Calculated properties

| Compound | Space group | Case | Theory | Remark | Energy of substitution [eV] |
|---|---|---|---|---|---|
| tetragonal ordered InP0.5As0.25Sb0.25 | No. 82 | substitutional Se impurity at the As site, sublattice concentration 1/5 | PET-OMat-S (machine-learned potential) | - | -0.6 |
| tetragonal NaMgSb | No. 129 | substitutional Te impurity at the Sb site, sublattice concentration 1/16 | r²SCAN | - | 0.2 |
| tetragonal PdAuAgCu | No. 99 | substitutional Hg impurity at the Au site, sublattice concentration 1/8 | PET-OMat-S (machine-learned potential) | - | 0.4 |
| rhombohedral nickel(II) telluride (NiTe) | No. 160 | substitutional Se impurity at the Te site, sublattice concentration 1/15 | mBEEF | doubtful: it includes the strain energy of another functional's geometry | 0.2 |
| tetragonal Au4InBiSb2 | No. 139 | substitutional Ag impurity at the Bi site, sublattice concentration 1/4 | r²SCAN | doubtful | 0.4 |
| rhombohedral Rh3S8 | No. 148 | substitutional Br impurity at the S site (4-fold site), sublattice concentration 1/24 | GGA-PBEsol | - | 1.1 |
| orthorhombic magnesium silicon nitride | No. 33 | substitutional Mn impurity at the Mg site, sublattice concentration 1/8 | DFT-LDA | doubtful: it includes the strain energy of another functional's geometry | 2.1 |
| Mg2Cd4SeTe5 | Pmm2 | Cu substituting for Mg (site 2 of 2), 1 in 4 | PET-OMat-S (machine-learned potential) | - | 2.0 |
| hexagonal Mo2Ga2C | No. 194 | substitutional Si impurity at the Mo site, sublattice concentration 1/16 | r²SCAN | doubtful | 2.8 |
| hexagonal La3HfSb5 | No. 193 | substitutional Y impurity at the La site, sublattice concentration 1/12 | GGA-PBEsol | - | 0.5 |
| PbSnS2 | P-1 | Sb substituting for Sn, 1 in 8 | AM05 | doubtful: it includes the strain energy of another functional's geometry | 1.0 |
| cubic La3CoSn | No. 221 | substitutional Cu impurity at the Co site, sublattice concentration 1/8 | HSE | doubtful | 0.3 |